Calculated properties

Task: estimate the PBEsol result for In7GaAl2P6As4 (space group C2) (remark: doubtful: it relaxed to a cell whose proportions differ from the given one's by over 8%).
Answer: computed band gap Eg 0.63 eV

Task: estimate the HSEsol result for Na3HClF (space group C2/m).
Answer: computed band gap Eg 4.63 eV

Q: What does HSE06 give for the (11-20) surface of RhTi2N (space group R-3m) (4.4 Å thick)?
A: The computed band gap Eg is 0.00 eV.

Task: estimate the HSE06 result for the (010) surface of InAl3P4 (space group Cm) (3.9 Å film).
Answer: computed band gap Eg 2.93 eV

Q: What does WC give for the (100) surface of Cd3Mg2Se2Te3 (space group I-4m2) (4.5 Å thick)?
A: The computed band gap Eg is 2.10 eV.

Q: What does WC give for the (110) surface of InAuSb (space group F-43m) (11.8 Å thick)?
A: The computed band gap Eg is 0.00 eV.

Q: What does BEEF-vdW give for the (110) surface of ordered Bi2S1.5Se1.5 (space group Pmc2_1) (7.8 Å thick)?
A: The computed band gap Eg is 1.18 eV.

Q: What does WC give for the (11-20) surface of CuBa2LiP2 (space group P-6m2) (10.7 Å thick)?
A: The computed band gap Eg is 0.63 eV.

Task: estimate the PBEsol+DMFT result for NiZr2Si2 (space group C2/m).
Answer: computed band gap Eg 0.00 eV

Task: estimate the PBEsol result for the (110) surface of Rh5ZrSc4 (space group P4/mmm) (9.1 Å thick).
Answer: computed band gap Eg 0.00 eV

Task: estimate the HSE06 result for the (001) surface of Sn2PdLa (space group Cmcm) (6.9 Å thick).
Answer: computed band gap Eg 0.00 eV

Q: What does vdW-DF-cx give for HgCd5Mg4Te10 (space group C222)?
A: The computed band gap Eg is 1.20 eV.

Task: estimate the HSE06 result for Nb2TaKRb2O9 (space group P3m1).
Answer: computed band gap Eg 4.02 eV

Q: What does rMS-RPBEl give for Tl2Pd3SeS (space group R3m)?
A: The computed band gap Eg is 0.00 eV.

Task: estimate the HLE17 result for Sr2AuO2Cl (space group R-3m).
Answer: computed band gap Eg 4.05 eV

Task: estimate the HISS result for a sheet of UO2F2 (space group R-3m) (1 layer).
Answer: computed band gap Eg 6.53 eV

Task: estimate the PBEsol result for the (11-20) surface of Pb2CGe (space group R3m) (4.0 Å film).
Answer: computed band gap Eg 0.46 eV

Task: estimate the HSE03+SOC result for CuBSSe (space group I212121).
Answer: computed band gap Eg 2.35 eV

Task: estimate the HSE06 result for the (100) surface of VNb2ZrN4 (space group Imm2) (7.4 Å thick).
Answer: computed band gap Eg 0.00 eV

Task: estimate the PBEsol+DMFT result for Cu2Pd6Fe (space group Fmmm).
Answer: computed band gap Eg 0.00 eV

Q: What does HSE06 give for the (010) surface of SrZrO3 (strontium zirconate) (space group C2/c) (10.0 Å thick)?
A: The computed band gap Eg is 4.16 eV.

Task: estimate the LDA result for the (010) surface of ordered Zr0.75Ti0.25O2 (space group Cmmm) (10.2 Å thick).
Answer: computed band gap Eg 1.68 eV

Q: What does HSE06 give for ZnAuZr2 (space group P4/mmm)?
A: The computed band gap Eg is 0.00 eV.

Task: estimate the HSE06 result for TaGe (space group F-43m).
Answer: computed band gap Eg 0.00 eV

Task: estimate the HSE06 result for a (101) film of LaOBr (about 14 Å thick, with Y for the outermost La).
Answer: computed band gap Eg 4.40 eV

Q: What does HSE06 give for a slab cut parallel to the (110) plane of InCu2Mg (thickness ~11 Å, Ag replacing the outermost Cu atoms)?
A: The computed band gap Eg is 0.00 eV.

Q: What does r²SCAN+D3(BJ)-ATM give for the (100) surface of ScLa2Te2S2 (space group I4/mmm) (11.9 Å thick)?
A: The computed band gap Eg is 0.00 eV.

Q: What does HSE06 give for the (10-11) surface of Al4Pt2Ru (space group R-3m) (10.8 Å thick)?
A: The computed band gap Eg is 0.00 eV.

Task: estimate the HSE06 result for YW4Cu3O12 (space group Im-3).
Answer: computed band gap Eg 0.00 eV

Task: estimate the PBEsol result for Ba4ZnCd3O4S4 (space group Cm).
Answer: computed band gap Eg 1.93 eV

Task: estimate the HSE06@PBE result for an isolated sheet of Ga3In3Se4Te2 (space group Cm) (1-layer).
Answer: computed band gap Eg 2.01 eV

Task: estimate the vdW-DF3-opt1 result for ordered Mg0.8Zn0.2Y (space group P4/mmm).
Answer: computed band gap Eg 0.00 eV